Formula	Symmetry	System	Functional	Remark	Result
Hf(NH2)CpCl3 adsorbed on Hf/N-terminated HfN(100)	-	-	RPBE//rev-vdW-DF2	the same calculation in rev-vdW-DF2 missed its lab check	formation energy (against Hf(s), CH4(g), HCl(g), NH3(g) and H2(g)) -1.34 eV
the reaction Ti(N(CH3)2)Cl* → TiCl* + N(CH3)2* on N/Ti-terminated TiN(100)	-	-	harmonic transition-state theory on optB88-vdW//rev-vdW-DF2	the same calculation in rev-vdW-DF2 missed its lab check on barriers; an earlier saddle may be higher	log10 of the forward rate constant in s⁻¹ (200 °C) -5.4; log10 of the forward rate constant in s⁻¹ (300 °C) -2.1; log10 of the forward rate constant in s⁻¹ (400 °C) 0.2; log10 of the backward rate constant in s⁻¹ (300 °C, per site at unit coverages) 11.5
clean amorphous Al₂O₃ surface	-	C atom (in C2H5S; bonded to 3 H and C) of reacted EtSH (split into C2H5S (on Al) and H (on O)), adsorbate coverage of 0.90 per nm²	r²SCAN ΔSCF on r²SCAN+rVV10 geometries	its lab check passed, but had no case like this; one small patch, and a learned potential made the glass; other products may be lower	core-level C 1s binding energy (from the vacuum level of the adsorbate-free surface, calibrated to one measured line) 289.77 eV
elementary step Co(CO)₃(NO)* → Co(CO)₃* + NO* over the Si termination of CoSi₂(111) in the presence of preadsorbed cobalt (5.4 atoms/nm²)	-	supercell area of 1.12 nm²	optB88-vdW//rev-vdW-DF2	the same calculation in rev-vdW-DF2 missed its lab check on clean surfaces' barriers; an adsorbed state may be short-lived; it may split as it lands	activation barrier from the adsorbed reactant 0.76 eV
a-In–Ga–Zn–O with cation ratio In:Ga:Zn = 1:4:1	-	O atom (neighbours Ga at 1.83 Å (which has 4 O), Zn at 1.95 Å (4 O), Ga at 1.96 Å (3 O); 2.96 Å from the defect) at an O vacancy with one H 2.0 Å away (charge -1; as H on metal; the missing O was bonded to 1 In and 2 Ga; the metals nearest to the vacant site are Ga at 1.5 Å, In at 1.6 Å, Ga at 2.3 Å, Ga at 3.3 Å and Zn at 3.6 Å)	r2SCAN	such values missed their lab check; a learned potential made the glass; metals trap two of the electrons, and in HSE06 such forms are almost never as stable as charge +1	quadrupole coupling C_Q of ¹⁷O 6.23 MHz; field-gradient asymmetry η 0.50
zinc-blende gallium monoarsenide	F4̄3m, cubic	beryllium dopant on a gallium site neighboring an arsenic antisite on the gallium site, charge 0, spin 1/2, about Cs symmetry, nucleus: Be with 4 As at 2.27 to 2.29 Å, part of the defect, 6.31 Å from the atom with the most spin	r²SCAN on HSE06 geometries	-	isotropic ⁹Be hyperfine coupling a 0.35 MHz; axial ⁹Be hyperfine coupling b (A∥ = a + 2b) -0.18 MHz; quadrupole coupling eQVzz/h of ⁹Be 0.17 MHz; net spin on the atom (in its Voronoi cell) 0.009 electrons
hydrogen-passivated germanium (001) surface with 2×1 periodicity	-	reaction SiH3CH3(g) + H* → SiH2CH3* + H2(g) (exchange with a surface group; the two bonds swap partners) at a surface Ge atom, 2.56 nm² supercell	ωB97M-V//r²SCAN+rVV10 with a CCSD(T) cluster correction	not checked against measurements	adsorption energy before reaction (negative if bound) -0.33 eV; reaction energy (from the separated reactants to the separated products) -0.34 eV; reaction energy (from the separated reactants to the adsorbed products, before desorption) -0.38 eV; desorption energy of the gaseous product 0.03 eV
α-quartz SiO2	P3221	interstitial B, net spin 1 μB at charge 0 and 0 μB at charge -1, in a metastable form at charge 0	DD-r²SCAN	one charge is never the lowest (negative U); other motions may carry the capture; one vibration describes it poorly; such barriers missed their lab check, and real ones can be far lower	Marcus capture barrier (electron capture at charge 0) 0.78 eV
V_O with NH added near the interface between amorphous SiO₂ and β-Ga₂O₃(2̄01)	-	site 1.0 Å deep in the β-Ga₂O₃ layer from interface 1	HSE06	one site in one model; the passivant doesn't stay bonded at the defect; not checked against measurements	binding energy (positive if bound) relative to a free NH radical (charge +1 before and after) 4.70 eV; binding energy (positive if bound) relative to a free NH radical (Fermi level at the VBM of β-Ga2O3) 2.06 eV
layered hexagonal (held flat) Al0.75Sc0.25N with Hf on 6.25% of the cation sites and compensating vacancies on 2.08% of the cation sites	-	clamped to the wurtzite phase's (0001) plane at -1% biaxial strain, one quasi-random Al32Sc12Hf3N48 cell	HSE06 on r²SCAN+rVV10 geometries	not checked against measurements	highest filled level relative to the wurtzite film's (aligned at the anions) 0.65 eV; lowest empty level relative to the wurtzite film's (aligned at the anions) -0.29 eV
amorphous In-Ga-Zn oxide (In:Ga:Zn = 2:1:3)	-	O atom (bonded to 1 In, 1 Ga and 1 Zn; 3.07 Å from the defect) at an O vacancy holding two H (charge 0; as two H on metals; the missing O was bonded to 1 Ga and 3 Zn; nearest metals Zn at 1.9 Å, Zn at 2.0 Å, Zn at 2.5 Å, Ga at 3.2 Å and Zn at 3.3 Å)	LAK on r²SCAN geometries	such values missed their lab check; a learned potential made the glass	quadrupole coupling C_Q of ¹⁷O 5.29 MHz
acid ionization [As(C₆H₄O₂)(OH)](aq) ⇌ H⁺(aq) + [AsO(C₆H₄O₂)]⁻(aq)	-	ligand, in any protonation state: catecholate	ωB97M-V/SMD//B3LYP-D4 with no outer waters and a literature proton hydration energy	this method missed its lab check; the method's mean absolute error on like measurements is 4.1 log units	pKa at 25 °C 10.3; standard Gibbs energy of reaction at 25 °C 58.6 kJ/mol
reaction Ru(hfac)2(CO)2(g) + SiH4(g) → Ru(s) + SiH3OC(CF3)(CHC(CF3)(O))(g) + Hhfac(g) + 2 CO(g)	-	Hhfac: hexafluoroacetylacetone (enol), hfac: hexafluoroacetylacetonate	r²SCAN+rVV10//rev-vdW-DF2	this method missed its lab check, putting depositions too far uphill	electronic reaction energy 1.98 eV; reaction free energy with each gas at 1 bar (200 °C) 0.11 eV; reaction free energy with each gas at 1 bar (300 °C) -0.27 eV; reaction free energy with each gas at 1 bar (400 °C) -0.64 eV
wurtzite aluminium nitride	P6₃mc, hexagonal	germanium dopant on an aluminum site neighboring a boron dopant on an aluminum site, charge 0, spin 1/2, about C1 symmetry, nucleus: Al with 4 N at 1.85 to 1.90 Å, 3.24 Å from the atom with the most spin	PBEsol on HSE06 geometries	this charge is never the stable one; the isotropic part lacks core polarization	isotropic ²⁷Al hyperfine coupling a 43.2 MHz; axial ²⁷Al hyperfine coupling b (A∥ = a + 2b) 2.61 MHz
intergranular fluorine diffusion along the Σ3(112)[11̄0] symmetrical tilt boundary in fcc rhodium	-	-	r2SCAN	this method missed its lab check	activation energy including any defect formation (along [1-10]) 0.90 eV; activation energy including any defect formation (along [11-1]) 2.31 eV; activation energy in the easiest direction minus the bulk's -1.57 eV; activation energy in the easiest direction minus the bulk's, plus the segregation energy -2.61 eV
AlCTi₂	P6₃/mmc, hexagonal	vacancy-mediated migration of gold, Al-site substitutional–vacancy pair, vacancy also on the Al site	PBEsol on r²SCAN geometries	the same calculation in r2SCAN missed its lab check; diffusion in real samples may be far faster	activation energy of diffusion with equilibrium vacancies (against bulk Al) 3.74 eV